| Formula | Space group | Functional | Mean density of states in a window of roughly ±0.4 eV centred on EF [states/eV per atom] |
|---|---|---|---|
| Mg-Zn-Ga-Al compound MgZnGaAl2 | #107 | AM05 | 0.237 |